r2SCAN+rVV10 run on α-CrO2H (R-3m, rhombohedral) finished: ΔHf = -1.96 eV per atom [experiment: Cr2O3(H2O) (phase not stated): formation enthalpy = -358 kcal/mol, or -1.94 eV/atom (298 K)]